Simulation summary

zirconium osmium boride (ZrOsB) (space group P6̄2m)
functional: DFT-r2SCAN
mass per unit volume: 12.07 g/cm³
cohesive energy per atom: 7.36 eV atom⁻¹
DOS at the Fermi level: 0.248 per eV per atom